| Crystal | System | Functional | Average P–O bond length over 4 bonds to the defect P [Å] | net integrated spin magnetization [μ_B] |
|---|---|---|---|---|
| zircon (ZrSiO4) | phosphorus–aluminum defect pair (P_Si–Al_Si), charge 0, Cs symmetry | DFT (r2SCAN) | 1.538 | 0 |